DFT results

HfZr3WC5 in R3m, neutral Zr vacancy (site 1 of 3), 30-atom cell by r2SCAN => mean outward shift of the defect site's first shell of neighbours 0.126 Å, largest shift of a host atom 0.136 Å
Mn8Si in I4/mmm, (110) surface plane, film 20.8 angstroms in thickness by PBEsol (remark: doubtful) => magnetic moment 0.07 μB per atom
CoTe in P4/nmm, sheet, 2 layers by rVV10 => cleavage energy 0.64 J/m²
TaTcIrAl in F-43m, Nb incorporated on the Ta sublattice (Nb_Ta), 12.5% Nb-doped by PBEsol => density of states within about 0.4 eV of the Fermi level 0.096 states/eV per atom